First-principles data

Crystal  Symmetry  Method  Remark  d31 coefficient [pC/N]  d32 coefficient [pC/N]  d33 coefficient [pC/N]  d35 coefficient [pC/N]
Al3AsTe3  Cm  r2SCAN+rVV10 and r2SCAN  signs depend on the cell's orientation  0.7  1.0  -0.2  -1.7